According to Boltzmann equation in PET-MAD, on a structure that the potential relaxed and DFT didn't, with Ta's mass set to 92.9, cubic InTaRu2 in Fm-3m, no. 225 (temperature: 300, mass of: Ta, mass: 92.9) (remark: without scattering by electrons) has a κ_L along b at 300 K (BTE, MLIP, one element's mass modified) of 23.38 W/(m K) and a c-axis κ_L at 300 K (MLIP, phonon BTE, one element's mass modified) of 23.38 W/(m K).